Simulation summary

## ordered MoS0.5Te1.5 [P-3m1]
rev-vdW-DF2 results
formation energy from the elements: -0.4 eV/atom